Calculated properties

| Compound | Space group | System | Functional | Formation enthalpy [eV atom⁻¹] |
|---|---|---|---|---|
| Be2GaPN4 | I-4 | no spin | r2SCAN meta-GGA | -1.0 |